* CaMg$_5$Sb$_4$ (space group P$\bar{3}$m1): DFT-PBEsol (remark: doubtful: the gap is so narrow that the bands may be inverted) m$_e$* 0.28 m_e
* ordered PbGe$_{0.25}$Sn$_{0.75}$ (space group Cmm2), +3.6% uniaxial strain parallel to [001]: mBEEF mean density of states in a window of roughly ±0.2 eV centred on E$_F$ 0.203 states/eV per atom
* CuAl$_5$ (space group Pmmm), in the unit cell of AgAl$_5$: optPBE-vdW mean density of states in a window of roughly ±0.2 eV centred on E$_F$ 0.384 states/eV per atom
* Pt$_7$Ni$_2$ (space group P$\bar{3}$1m), under 2.5 GPa: DFT-PBEsol wavenumber of the lowest-lying optical phonon at the Brillouin zone centre (negative if imaginary) 68.55 cm^-1
* Mg$_2$SnZn$_2$Te$_5$ (space group Imm2): DFT-r2SCAN ρ 4.614 g cm⁻³, mean distance to the closest neighbouring atom 2.730 Å, cell parameter a 4.453 Å, unit cell dimension b 23.00 Å, c-axis length 6.580 Å, ⟨d⟩ from the Mg site to its 4 NNs 2.796 Å
* MgO2 (space group Pa-3): GAM cell volume per atom 9.8 A^3/atom
* V2TiSiC4 (space group P3m1), +2.25% uniaxial strain along [0001], other dimensions held: WC mean density of states in a window of roughly ±0.2 eV centred on E$_F$ 0.563 states/eV per atom, E$_{strain}$ 5.339 meV/atom, σ$_{uniaxial}$ (tensile > 0) 6.926 GPa
* LaAg$_2$Zn (space group R$\bar{3}$m): DFT-r2SCAN cell volume per atom 22.6 A^3/atom